Relaxed structures from a DFT study of Y on Al's site at the threading edge (a-type) dislocation in AlN (P63mc)

They can include metastable forms and reference structures, such as a clean host or a free molecule. Learned potentials proposed many of the starting structures, and made any amorphous part.

The defect in the perfect supercell (Al335N336Y, charge -2), relaxed in r2SCAN:
672
Lattice="17.088 -18.8346 0 20.1949 18.8346 0 0 0 9.9566" pbc="T T T"
N 15.537 -14.342 1.887
N 18.639 -14.342 1.887
N 21.754 -14.347 1.88
N 10.869 -11.657 1.883
N 23.307 -11.656 1.883
N 13.972 -11.648 1.885
N 17.088 -11.649 1.879
N 20.204 -11.648 1.885
N 9.318 -8.968 1.883
N 12.423 -8.962 1.883
N 15.533 -8.962 1.883
N 18.644 -8.962 1.883
N 21.754 -8.961 1.883
N 24.858 -8.967 1.883
N 7.768 -6.28 1.883
N 10.873 -6.275 1.883
N 13.98 -6.274 1.883
N 17.089 -6.274 1.883
N 20.197 -6.273 1.883
N 23.304 -6.274 1.883
N 26.409 -6.278 1.883
N 29.514 -6.282 1.883
N 6.217 -3.592 1.883
N 9.323 -3.587 1.883
N 12.429 -3.586 1.883
N 15.535 -3.585 1.883
N 18.642 -3.585 1.883
N 21.749 -3.585 1.883
N 24.855 -3.586 1.883
N 27.959 -3.589 1.883
N 31.065 -3.593 1.883
N 1.562 -0.899 1.888
N 4.669 -0.902 1.879
N 7.774 -0.897 1.883
N 10.879 -0.896 1.883
N 13.984 -0.896 1.883
N 17.089 -0.895 1.883
N 20.195 -0.896 1.883
N 23.3 -0.896 1.883
N 26.404 -0.897 1.883
N 29.509 -0.899 1.883
N 32.613 -0.903 1.879
N 35.721 -0.899 1.887
N 3.113 1.787 1.887
N 6.228 1.796 1.885
N 9.33 1.795 1.884
N 12.433 1.795 1.883
N 15.537 1.794 1.883
N 18.642 1.794 1.883
N 21.746 1.794 1.883
N 24.85 1.794 1.883
N 27.953 1.795 1.884
N 31.055 1.795 1.885
N 34.17 1.787 1.887
N 7.773 4.487 1.883
N 10.879 4.485 1.883
N 13.984 4.484 1.883
N 17.089 4.483 1.883
N 20.194 4.483 1.883
N 23.299 4.484 1.883
N 26.404 4.484 1.883
N 29.51 4.486 1.883
N 32.617 4.487 1.88
N 9.324 7.176 1.883
N 12.429 7.174 1.883
N 15.535 7.172 1.883
N 18.641 7.172 1.883
N 21.747 7.172 1.883
N 24.853 7.173 1.883
N 27.959 7.174 1.883
N 10.875 9.865 1.883
N 13.98 9.861 1.883
N 17.087 9.861 1.883
N 20.194 9.861 1.883
N 23.301 9.861 1.883
N 26.408 9.862 1.883
N 15.531 12.547 1.883
N 18.641 12.549 1.883
N 21.748 12.549 1.883
N 24.858 12.548 1.883
N 17.083 15.233 1.885
N 20.195 15.24 1.88
N 23.306 15.233 1.885
N 17.088 -17.041 2.115
Al 13.978 -15.246 2.464
Al 17.088 -15.222 2.542
Al 20.198 -15.245 2.464
Al 12.423 -12.553 2.473
Al 21.754 -12.552 2.473
Al 15.532 -12.541 2.471
Al 18.645 -12.54 2.471
Al 10.872 -9.863 2.473
Al 13.977 -9.855 2.474
Al 17.088 -9.856 2.472
Al 20.199 -9.855 2.474
Al 23.305 -9.862 2.473
Al 26.41 -9.865 2.473
Al 9.321 -7.175 2.473
Al 12.426 -7.17 2.473
Al 15.534 -7.169 2.473
Al 18.643 -7.169 2.473
Al 21.751 -7.169 2.473
Al 24.856 -7.173 2.473
Al 27.961 -7.177 2.473
Al 4.667 -4.494 2.474
Al 7.771 -4.487 2.473
Al 10.876 -4.483 2.473
Al 13.982 -4.481 2.473
Al 17.089 -4.481 2.473
Al 20.195 -4.481 2.473
Al 23.302 -4.482 2.473
Al 26.407 -4.485 2.473
Al 29.511 -4.488 2.473
Al 3.119 -1.805 2.471
Al 6.221 -1.798 2.471
Al 9.326 -1.794 2.473
Al 12.431 -1.793 2.473
Al 15.536 -1.792 2.473
Al 18.642 -1.792 2.473
Al 21.747 -1.792 2.473
Al 24.852 -1.793 2.473
Al 27.957 -1.795 2.473
Al 31.061 -1.799 2.472
Al 34.164 -1.805 2.471
Al 1.575 0.884 2.542
Al 4.676 0.892 2.471
Al 7.778 0.896 2.474
Al 10.881 0.897 2.473
Al 13.985 0.897 2.473
Al 17.089 0.898 2.473
Al 20.194 0.897 2.473
Al 23.298 0.897 2.473
Al 26.402 0.896 2.473
Al 29.504 0.895 2.474
Al 32.607 0.891 2.471
Al 35.707 0.884 2.542
Al 6.22 3.59 2.473
Al 9.326 3.589 2.473
Al 12.431 3.588 2.473
Al 15.536 3.587 2.473
Al 18.641 3.587 2.473
Al 21.747 3.587 2.473
Al 24.852 3.587 2.473
Al 27.957 3.588 2.473
Al 31.063 3.589 2.473
Al 7.771 6.28 2.473
Al 10.876 6.278 2.473
Al 13.982 6.277 2.473
Al 17.088 6.276 2.473
Al 20.194 6.276 2.473
Al 23.3 6.277 2.473
Al 26.406 6.278 2.473
Al 29.512 6.279 2.473
Al 12.427 8.966 2.473
Al 15.534 8.965 2.473
Al 18.641 8.965 2.473
Al 21.748 8.965 2.473
Al 24.855 8.966 2.473
Al 27.962 8.967 2.473
Al 13.978 11.654 2.473
Al 17.086 11.654 2.473
Al 20.194 11.654 2.473
Al 23.302 11.654 2.473
Al 26.411 11.655 2.473
Al 15.528 14.34 2.474
Al 18.64 14.343 2.473
Al 21.749 14.343 2.473
Al 20.195 17.036 2.464
N 13.974 -15.243 4.363
N 17.088 -15.223 4.438
N 20.202 -15.243 4.363
N 12.424 -12.553 4.372
N 21.753 -12.552 4.372
N 15.531 -12.54 4.368
N 18.646 -12.54 4.368
N 10.873 -9.863 4.372
N 13.978 -9.855 4.372
N 17.089 -9.857 4.372
N 20.199 -9.855 4.372
N 23.304 -9.862 4.372
N 26.41 -9.865 4.372
N 9.322 -7.175 4.372
N 12.427 -7.17 4.372
N 15.535 -7.169 4.372
N 18.642 -7.168 4.372
N 21.75 -7.169 4.372
N 24.855 -7.173 4.372
N 27.96 -7.177 4.372
N 4.667 -4.493 4.372
N 7.772 -4.487 4.372
N 10.876 -4.483 4.372
N 13.983 -4.481 4.372
N 17.089 -4.48 4.372
N 20.195 -4.481 4.372
N 23.301 -4.482 4.372
N 26.406 -4.485 4.372
N 29.511 -4.488 4.372
N 3.119 -1.806 4.368
N 6.221 -1.798 4.372
N 9.326 -1.795 4.372
N 12.431 -1.793 4.372
N 15.536 -1.792 4.372
N 18.642 -1.792 4.372
N 21.747 -1.792 4.372
N 24.852 -1.793 4.372
N 27.956 -1.796 4.372
N 31.062 -1.798 4.372
N 34.164 -1.806 4.368
N 1.574 0.885 4.438
N 4.677 0.893 4.368
N 7.778 0.895 4.372
N 10.881 0.897 4.372
N 13.985 0.897 4.372
N 17.089 0.898 4.372
N 20.194 0.897 4.372
N 23.298 0.897 4.372
N 26.402 0.896 4.372
N 29.504 0.894 4.372
N 32.606 0.892 4.368
N 35.709 0.884 4.438
N 6.22 3.59 4.372
N 9.325 3.588 4.372
N 12.431 3.588 4.372
N 15.536 3.587 4.372
N 18.641 3.587 4.372
N 21.747 3.587 4.372
N 24.852 3.587 4.372
N 27.958 3.588 4.372
N 31.063 3.588 4.372
N 7.771 6.28 4.372
N 10.876 6.278 4.372
N 13.982 6.277 4.372
N 17.088 6.277 4.372
N 20.194 6.277 4.372
N 23.301 6.277 4.372
N 26.407 6.277 4.372
N 29.513 6.279 4.372
N 12.427 8.966 4.372
N 15.534 8.966 4.372
N 18.641 8.965 4.372
N 21.748 8.966 4.372
N 24.855 8.966 4.372
N 27.962 8.968 4.372
N 13.977 11.654 4.372
N 17.086 11.655 4.372
N 20.195 11.654 4.372
N 23.303 11.655 4.372
N 26.412 11.655 4.372
N 15.527 14.341 4.372
N 18.64 14.343 4.372
N 21.75 14.344 4.372
N 20.195 17.032 4.363
Al 17.088 -17.041 4.985
Al 15.514 -14.33 4.963
Al 18.662 -14.329 4.963
Al 21.755 -14.346 4.961
Al 10.87 -11.657 4.962
Al 17.088 -11.651 4.962
Al 23.306 -11.656 4.962
Al 13.975 -11.649 4.96
Al 20.202 -11.648 4.96
Al 9.319 -8.968 4.962
Al 12.424 -8.963 4.961
Al 15.534 -8.962 4.961
Al 18.643 -8.962 4.961
Al 21.753 -8.962 4.961
Al 24.857 -8.967 4.962
Al 7.768 -6.28 4.962
Al 10.874 -6.276 4.962
Al 13.981 -6.274 4.962
Al 17.089 -6.274 4.961
Al 20.196 -6.274 4.962
Al 23.303 -6.275 4.962
Al 26.408 -6.278 4.962
Al 29.514 -6.281 4.962
Al 6.218 -3.591 4.961
Al 9.323 -3.588 4.961
Al 12.429 -3.586 4.962
Al 15.535 -3.585 4.962
Al 18.642 -3.585 4.962
Al 21.748 -3.585 4.962
Al 24.854 -3.586 4.962
Al 27.959 -3.589 4.962
Al 31.064 -3.592 4.961
Al 1.561 -0.925 4.963
Al 4.667 -0.901 4.962
Al 7.773 -0.898 4.961
Al 10.878 -0.896 4.962
Al 13.983 -0.896 4.962
Al 17.089 -0.896 4.962
Al 20.194 -0.896 4.962
Al 23.3 -0.896 4.962
Al 26.405 -0.897 4.962
Al 29.509 -0.899 4.961
Al 32.615 -0.902 4.962
Al 35.722 -0.926 4.963
Al 3.135 1.802 4.963
Al 6.227 1.794 4.96
Al 9.329 1.794 4.962
Al 12.432 1.794 4.962
Al 15.537 1.794 4.962
Al 18.642 1.794 4.962
Al 21.746 1.794 4.962
Al 24.851 1.794 4.962
Al 27.954 1.794 4.962
Al 31.056 1.793 4.96
Al 34.148 1.801 4.963
Al 7.773 4.486 4.962
Al 10.878 4.485 4.962
Al 13.983 4.484 4.962
Al 17.089 4.484 4.962
Al 20.194 4.484 4.962
Al 23.3 4.484 4.962
Al 26.405 4.484 4.962
Al 29.51 4.485 4.962
Al 32.616 4.488 4.961
Al 9.323 7.176 4.962
Al 12.429 7.174 4.962
Al 15.535 7.173 4.962
Al 18.641 7.173 4.962
Al 21.747 7.173 4.962
Al 24.854 7.173 4.962
Al 27.96 7.175 4.962
Al 10.875 9.865 4.962
Al 13.98 9.862 4.962
Al 17.087 9.861 4.962
Al 20.194 9.861 4.962
Al 23.301 9.862 4.962
Al 26.409 9.863 4.962
Al 15.531 12.549 4.961
Al 24.858 12.549 4.961
Al 18.64 12.55 4.962
Al 21.749 12.55 4.962
Al 17.081 15.235 4.96
Al 20.195 15.238 4.961
Al 23.308 15.236 4.96
N 15.502 -14.322 6.847
N 18.674 -14.322 6.847
N 1.561 -0.939 6.847
N 35.721 -0.94 6.847
N 3.147 1.808 6.847
N 34.135 1.807 6.847
N 21.76 -14.344 6.863
N 10.868 -11.655 6.861
N 17.088 -11.651 6.863
N 23.309 -11.654 6.861
N 13.97 -11.644 6.857
N 20.207 -11.643 6.857
N 9.318 -8.968 6.861
N 12.422 -8.961 6.86
N 15.533 -8.961 6.861
N 18.644 -8.961 6.861
N 21.755 -8.96 6.86
N 24.859 -8.966 6.861
N 7.768 -6.28 6.861
N 10.873 -6.275 6.861
N 13.98 -6.274 6.861
N 17.089 -6.273 6.861
N 20.197 -6.273 6.861
N 23.305 -6.274 6.861
N 26.409 -6.278 6.861
N 29.514 -6.282 6.861
N 6.218 -3.592 6.861
N 9.323 -3.587 6.861
N 12.429 -3.586 6.861
N 15.535 -3.585 6.861
N 18.642 -3.585 6.861
N 21.749 -3.585 6.861
N 24.855 -3.586 6.861
N 27.959 -3.589 6.861
N 31.064 -3.593 6.861
N 4.667 -0.901 6.863
N 7.774 -0.898 6.861
N 10.879 -0.896 6.861
N 13.984 -0.896 6.861
N 17.089 -0.895 6.861
N 20.195 -0.895 6.861
N 23.3 -0.896 6.861
N 26.404 -0.897 6.861
N 29.508 -0.899 6.861
N 32.615 -0.902 6.863
N 6.233 1.796 6.857
N 9.332 1.795 6.86
N 12.433 1.795 6.861
N 15.537 1.794 6.861
N 18.642 1.794 6.861
N 21.746 1.794 6.861
N 24.85 1.794 6.861
N 27.951 1.795 6.86
N 31.049 1.795 6.857
N 7.775 4.487 6.861
N 10.879 4.485 6.861
N 13.984 4.484 6.861
N 17.089 4.483 6.861
N 20.194 4.483 6.861
N 23.299 4.484 6.861
N 26.404 4.484 6.861
N 29.508 4.486 6.861
N 32.612 4.49 6.863
N 9.325 7.176 6.861
N 12.43 7.173 6.861
N 15.535 7.172 6.861
N 18.641 7.172 6.861
N 21.747 7.172 6.861
N 24.853 7.173 6.861
N 27.959 7.175 6.861
N 10.875 9.865 6.861
N 13.98 9.86 6.861
N 17.087 9.86 6.861
N 20.194 9.86 6.861
N 23.301 9.86 6.861
N 26.408 9.861 6.861
N 15.531 12.545 6.86
N 18.64 12.547 6.861
N 21.749 12.547 6.861
N 24.858 12.546 6.86
N 17.08 15.228 6.857
N 20.195 15.234 6.863
N 23.309 15.229 6.857
N 17.088 -17.041 6.951
Al 17.088 -15.168 7.402
Al 12.422 -12.55 7.449
Al 21.754 -12.549 7.449
Al 13.976 -9.853 7.45
Al 20.201 -9.852 7.45
Al 4.668 -4.496 7.45
Al 1.622 0.857 7.403
Al 7.782 0.896 7.45
Al 35.661 0.857 7.402
Al 6.223 3.589 7.449
Al 31.06 3.588 7.449
Al 15.526 14.338 7.45
Al 18.638 14.341 7.449
Al 21.751 14.341 7.449
Al 13.971 -15.242 7.452
Al 20.205 -15.241 7.452
Al 15.523 -12.533 7.453
Al 18.654 -12.532 7.453
Al 10.872 -9.862 7.45
Al 17.088 -9.854 7.45
Al 23.305 -9.861 7.451
Al 26.41 -9.865 7.451
Al 9.321 -7.175 7.451
Al 12.426 -7.169 7.451
Al 15.534 -7.168 7.451
Al 18.643 -7.168 7.451
Al 21.751 -7.168 7.451
Al 24.856 -7.173 7.451
Al 27.961 -7.177 7.451
Al 7.771 -4.487 7.451
Al 10.876 -4.482 7.451
Al 13.982 -4.481 7.451
Al 17.089 -4.481 7.451
Al 20.195 -4.48 7.451
Al 23.302 -4.481 7.451
Al 26.406 -4.485 7.451
Al 29.511 -4.489 7.451
Al 3.121 -1.816 7.453
Al 6.223 -1.799 7.45
Al 9.326 -1.794 7.451
Al 12.431 -1.793 7.451
Al 15.536 -1.792 7.451
Al 18.642 -1.792 7.451
Al 21.747 -1.792 7.451
Al 24.852 -1.793 7.451
Al 27.956 -1.796 7.451
Al 31.059 -1.8 7.45
Al 34.161 -1.817 7.453
Al 4.687 0.895 7.453
Al 10.882 0.897 7.451
Al 13.985 0.897 7.451
Al 17.089 0.898 7.451
Al 20.194 0.897 7.451
Al 23.298 0.897 7.451
Al 26.401 0.897 7.451
Al 29.501 0.895 7.45
Al 32.596 0.895 7.453
Al 9.327 3.588 7.451
Al 12.431 3.588 7.451
Al 15.536 3.587 7.451
Al 18.641 3.587 7.451
Al 21.747 3.587 7.451
Al 24.852 3.587 7.451
Al 27.956 3.588 7.451
Al 7.772 6.281 7.45
Al 10.877 6.278 7.451
Al 13.982 6.277 7.451
Al 17.088 6.276 7.451
Al 20.194 6.276 7.451
Al 23.3 6.277 7.451
Al 26.406 6.277 7.451
Al 29.512 6.279 7.45
Al 12.427 8.966 7.451
Al 15.534 8.965 7.451
Al 18.641 8.965 7.451
Al 21.748 8.965 7.451
Al 24.855 8.966 7.451
Al 27.962 8.967 7.451
Al 13.977 11.653 7.451
Al 17.086 11.653 7.451
Al 20.194 11.653 7.45
Al 23.303 11.653 7.45
Al 26.412 11.654 7.451
Al 20.195 17.029 7.452
N 17.088 -14.965 9.259
N 13.971 -9.84 9.349
N 17.089 -9.842 9.348
N 20.206 -9.839 9.349
N 12.425 -7.165 9.35
N 15.534 -7.164 9.35
N 18.643 -7.164 9.35
N 21.752 -7.164 9.35
N 4.676 -4.507 9.349
N 7.775 -4.49 9.35
N 29.507 -4.491 9.35
N 6.234 -1.805 9.349
N 9.331 -1.796 9.35
N 31.048 -1.806 9.349
N 1.798 0.756 9.26
N 35.485 0.755 9.259
N 7.795 0.895 9.349
N 10.886 0.897 9.35
N 29.487 0.894 9.349
N 7.773 6.281 9.35
N 29.511 6.28 9.35
N 13.974 11.65 9.35
N 20.195 11.652 9.35
N 26.414 11.651 9.35
N 15.518 14.327 9.349
N 13.983 -15.248 9.358
N 20.194 -15.248 9.358
N 12.421 -12.55 9.35
N 15.507 -12.488 9.351
N 18.67 -12.488 9.351
N 21.756 -12.549 9.35
N 10.871 -9.862 9.35
N 23.306 -9.86 9.35
N 26.41 -9.865 9.35
N 9.323 -7.175 9.35
N 24.856 -7.173 9.35
N 27.959 -7.178 9.35
N 10.877 -4.482 9.35
N 13.983 -4.479 9.35
N 17.089 -4.479 9.35
N 20.196 -4.479 9.35
N 23.301 -4.48 9.35
N 26.405 -4.485 9.35
N 3.151 -1.853 9.351
N 34.131 -1.853 9.351
N 12.433 -1.792 9.35
N 15.537 -1.791 9.35
N 18.642 -1.791 9.35
N 21.747 -1.792 9.35
N 24.85 -1.793 9.35
N 27.952 -1.797 9.35
N 4.734 0.888 9.351
N 13.986 0.897 9.35
N 17.089 0.898 9.35
N 20.194 0.898 9.351
N 23.297 0.897 9.35
N 26.397 0.896 9.35
N 32.549 0.887 9.351
N 6.224 3.591 9.35
N 9.328 3.589 9.351
N 12.432 3.588 9.351
N 15.536 3.587 9.351
N 18.641 3.587 9.351
N 21.747 3.587 9.351
N 24.851 3.587 9.351
N 27.955 3.588 9.351
N 31.059 3.59 9.35
N 10.877 6.278 9.35
N 13.982 6.277 9.351
N 17.088 6.276 9.351
N 20.194 6.276 9.351
N 23.3 6.277 9.35
N 26.406 6.278 9.35
N 12.426 8.965 9.35
N 15.533 8.965 9.35
N 18.641 8.964 9.35
N 21.748 8.965 9.35
N 24.855 8.965 9.35
N 27.962 8.967 9.35
N 17.085 11.652 9.35
N 23.303 11.652 9.35
N 18.639 14.339 9.35
N 21.751 14.339 9.35
N 20.195 17.042 9.358
Y 17.087 -17.04 9.865
Al 15.512 -14.269 9.935
Al 18.664 -14.269 9.935
Al 21.757 -14.345 9.938
Al 10.867 -11.656 9.94
Al 23.31 -11.654 9.94
Al 13.959 -11.626 9.943
Al 17.088 -11.633 9.935
Al 20.218 -11.626 9.943
Al 9.318 -8.968 9.94
Al 12.419 -8.956 9.941
Al 15.531 -8.956 9.939
Al 18.645 -8.956 9.939
Al 21.758 -8.955 9.941
Al 24.859 -8.966 9.94
Al 7.769 -6.282 9.94
Al 10.873 -6.274 9.94
Al 13.98 -6.272 9.94
Al 17.089 -6.271 9.94
Al 20.197 -6.271 9.94
Al 23.305 -6.272 9.94
Al 26.408 -6.278 9.94
Al 29.512 -6.283 9.94
Al 6.222 -3.596 9.939
Al 9.325 -3.588 9.94
Al 12.429 -3.585 9.94
Al 15.536 -3.584 9.94
Al 18.642 -3.584 9.94
Al 21.748 -3.584 9.94
Al 24.854 -3.586 9.94
Al 27.957 -3.59 9.94
Al 31.06 -3.598 9.939
Al 1.612 -0.957 9.935
Al 35.67 -0.958 9.935
Al 4.683 -0.91 9.935
Al 7.779 -0.899 9.939
Al 10.881 -0.896 9.94
Al 13.984 -0.895 9.94
Al 17.089 -0.895 9.94
Al 20.194 -0.895 9.94
Al 23.299 -0.896 9.94
Al 26.402 -0.897 9.94
Al 29.503 -0.9 9.939
Al 32.6 -0.911 9.935
Al 3.188 1.773 9.935
Al 6.254 1.797 9.943
Al 9.338 1.795 9.941
Al 12.435 1.795 9.94
Al 15.537 1.794 9.94
Al 18.642 1.794 9.94
Al 21.746 1.794 9.94
Al 24.848 1.794 9.94
Al 27.945 1.795 9.941
Al 31.029 1.796 9.943
Al 34.094 1.772 9.935
Al 7.776 4.489 9.94
Al 10.879 4.485 9.94
Al 13.984 4.484 9.94
Al 17.089 4.484 9.94
Al 20.194 4.483 9.94
Al 23.299 4.484 9.94
Al 26.403 4.485 9.94
Al 29.508 4.487 9.94
Al 32.614 4.489 9.938
Al 9.325 7.177 9.94
Al 12.429 7.173 9.94
Al 15.535 7.172 9.94
Al 18.641 7.172 9.94
Al 21.747 7.172 9.94
Al 24.853 7.173 9.94
Al 27.959 7.175 9.94
Al 10.875 9.864 9.94
Al 13.979 9.859 9.94
Al 17.087 9.86 9.94
Al 20.194 9.86 9.94
Al 23.301 9.86 9.94
Al 26.409 9.86 9.94
Al 15.527 12.541 9.941
Al 18.641 12.546 9.94
Al 21.748 12.546 9.94
Al 24.861 12.541 9.941
Al 17.07 15.21 9.943
Al 20.195 15.236 9.938
Al 23.319 15.211 9.943
